Simulation summary

Task: estimate the HSE06+D3 result for Br₂S₂Zr [C2/m].
Answer: calculated minimum vertical band gap 2.421 eV

Q: What does WC give for Co₂Fe₃Pd [P3̄m1]?
A: The net spin moment is 2.05 μB per atom.

Q: What does PBEsol give for Fe₅GaPb₂ [I4/mmm]?
A: The volumetric mass density is 10.83 g/cm3, the nearest-neighbor distance averaged over all atoms is 2.730 Å, the unit-cell edge length a is 5.554 Å, the unit-cell parameter c is 7.588 Å and the mean distance between the lead site and the 8 closest atoms is 2.730 Å.

Q: What does PBEsol give for Co₇Ni₅ [Pmm2] (+1% uniaxial strain along [001])?
A: The maximum first-shell bond length around nickel is 2.479 Å and the average strain perpendicular to the loading direction is -0.371 %.

Task: estimate the MACE-MPA-0 (machine-learned potential) result for LaO₉ScY₄ [Cm].
Answer: cell volume per atom 14.1 A^3/atom

Task: estimate the rVV10 result for C₆H₂₁AlN₃P [Cc].
Answer: volumetric mass density 1.115 g/cm3, nearest-neighbor distance averaged over all atoms 1.215 Å, unit-cell edge length a 12.92 Å, unit-cell parameter b 11.18 Å, unit-cell parameter c 8.062 Å and lattice parameter β (conventional cell) 98.92 deg

Task: estimate the r²SCAN result for Ba₃Ge₂O₆Sr [P3̄m1].
Answer: CBM effective mass 0.77 m_0

Task: estimate the LDA result for alpha-SeSn (+2.4% shear strain between [100] and [010]).
Answer: CBM effective mass 0.10 m_0